Task: estimate the LDA result for MnCuTe2 in P-3m1.
Answer: electronic density of states near the Fermi level (within about 0.2 eV) 0.665 states/eV per atom, Fermi-surface average of v_F 3.867 10⁵ m/s, spin polarization near E_F -12.04 % and largest local magnetic moment (spin contribution) 3.677 Bohr magnetons

Task: estimate the PET-OMAD-S (machine-learned potential) result for SnCP2H5I3 in Amm2 (remark: doubtful: it relaxed to a cell whose proportions differ from the given one's by over 8%).
Answer: enthalpy of formation 0.01 eV/atom

Task: estimate the PBE+U result for LiFe2IO6 in P-31m.
Answer: enthalpy of formation -1.31 eV/atom

Q: What does HSE06@PBE give for InGa2Al3N6 in Cm (at 16 GPa)?
A: The calculated min. direct gap is 3.636 eV.

Q: What does PBEsol give for HfMoC in Pnma?
A: The enthalpy of formation is -0.45 eV/atom.

Q: What does r2SCAN give for rock-salt NbN (under 10 GPa pressure)?
A: The electronic density of states near the Fermi level (within about 0.2 eV) is 0.438 states/eV per atom and the Fermi-surface average of v_F is 8.874 10⁵ m/s.

Q: What does PBE give for NiZnInSb in P3m1 ((0001) plane strained biaxially by +1.5%)?
A: The ε_⊥ (normal to the (0001) plane) is -0.854 %.

Task: estimate the GFN1-xTB (tight binding) result for InGaAlP3 in Cm (-1.5% uniaxial deformation along [010]).
Answer: V/N 22.9 Å3/atom

Task: estimate the HSEsol result for CuGaCr2Se6 in R3 (+1% uniaxial strain along [0001]).
Answer: magnetization M 0.45 Bohr magnetons per atom

Q: What does r2SCAN give for Pb2AsVO6 in P4/mmm?
A: The magnetization M is 0.12 Bohr magnetons per atom.

Q: What does SevenNet-0 (machine-learned potential) give for Ca2H3AsO6 in P-62m?
A: The V/N is 11.3 Å3/atom.

Q: What does PBE+rVV10L give for SrCaMn2O6 in P4/mmm (remark: not the ground state)?
A: The largest local magnetic moment (spin contribution) is 2.567 Bohr magnetons.

Task: estimate the r2SCAN result for Co3VAsO8 in C2/m.
Answer: magnetization M 0.00 Bohr magnetons per atom

Task: estimate the WC result for cubic GeTiO3.
Answer: lowest Γ-point phonon frequency excluding acoustic modes (imaginary reported as negative) -242.7 cm-1

Q: What does PBEsol give for MnRuPtNi9 in P4mm?
A: The magnetization M is 0.50 Bohr magnetons per atom.

Q: What does LDA give for Li in P63/mmc?
A: The electronic density of states near the Fermi level (within about 0.2 eV) is 0.488 states/eV per atom and the Fermi-surface average of v_F is 7.471 10⁵ m/s.

Q: What does LAK give for NaLa2FeO6 in R-3?
A: The largest local magnetic moment (spin contribution) is 2.691 Bohr magnetons.

Task: estimate the PBE result for rutile GeO2.
Answer: second-order elastic constant C33 501.7 GPa, second-order elastic constant C44 130.3 GPa, Poisson's ratio from the Hill-averaged bulk and shear moduli 0.248, v_L (polycrystal) 7.857 km s⁻¹, shear sound speed (polycrystalline) 4.551 km s⁻¹ and θ_D from elastic constants 703.9 K
As measured, it has a C33 of 599.4 GPa (rutile structure, 298 K), a C44 of 161.5 GPa (rutile structure, 298 K), a Poisson's ratio of 0.26 (tetragonal), a longitudinal speed of sound of 8.56 km/s (rutile, 293 K, Hill average of single-crystal elastic constants, ultrasonic pulse), a transverse speed of sound of 4.902 km/s (rutile, 293 K, Hill average of single-crystal elastic constants, ultrasonic pulse) and a Debye temperature of 870 K (tetragonal).

Q: What does TASK give for NaMnAs in P4/nmm (+2.4% biaxial (110) strain at constant perpendicular cell length)?
A: The calculated band gap is 1.45 eV.

Q: What does LDA give for Ni2In3 in P-3m1 ((0001) plane strained biaxially by -1%) (remark: doubtful)?
A: The E_strain is 2.178 meV per atom.

Task: estimate the rVV10 result for PbZnS2 in P3m1.
Answer: enthalpy of formation -0.63 eV/atom

Task: estimate the PBE result for Pt4AgZnIn2 in P4/mmm.
Answer: enthalpy of formation -0.37 eV/atom

Task: estimate the LDA result for CaLi2Si2 in I4/mmm (under 6 GPa pressure).
Answer: V/N 16.4 Å3/atom

Q: What does PBEsol give for MgPbF6 in P4/mmm (under 4.5 GPa pressure)?
A: The electronic density of states near the Fermi level (within about 0.2 eV) is 0.297 states/eV per atom.

Q: What does r²SCAN+rVV10 give for Hf2TiCrN4 in P2/m (-1.5% biaxial strain in the (100) plane)?
A: The magnetization M is 0.24 Bohr magnetons per atom.

Task: estimate the revPBE result for Be3MgO4 in I-42m (remark: doubtful).
Answer: hole effective mass (harmonic mean over directions) 1.081 m₀

Task: estimate the PBEsol result for Zn2GeSiN4 in P21.
Answer: CBM effective mass 0.26 m₀

Q: What does PBE+D3(BJ) give for LiOH in P4/nmm (+1.5% uniaxial deformation along [100])?
A: The length of lattice vector c is 4.034 angstrom, the crystal density is 1.583 g/cm^3, the average nearest-neighbor distance is 1.294 angstrom and the mean transverse strain ε_trans is -0.462 %.
In the lab, unstrained LiOH (P4/nmm) shows a density of 1.46 g/cm³ (293 K). In the lab, unstrained LiOH (tetragonal, P4/nmm) shows a = 3.557, c = 4.349 Å.

Task: estimate the LDA result for H2PbCo2As2O10 in C2/m (remark: doubtful: the gap is so narrow that the bands may be crossed or inverted).
Answer: calculated band gap 0.11 eV

Task: estimate the PET-OMat-S (machine-learned potential) result for Zn2SeTe in P-4m2 (remark: without LO-TO splitting).
Answer: highest optical phonon frequency at Γ 181 cm-1

Task: estimate the r2SCAN result for Sc3In2N5 in Immm.
Answer: V/N 11.9 Å3/atom

Q: What does PBE give for PtNiGe2 in Pmn21?
A: The enthalpy of formation is -0.32 eV/atom.